Computed values

r2SCAN+U predicts that Sr$_{10}$CuRu$_{4}$O$_{20}$ (space group #87) has a volume of 13.7 Å³ per atom.
HSE06 hybrid DFT gives Cs$_{2}$AuI$_{4}$ (space group #123) a highest Au on-site moment magnitude within atom-centered spheres of 0.27 Bohr magnetons and a highest I on-site moment magnitude within atom-centered spheres of 0.10 Bohr magnetons.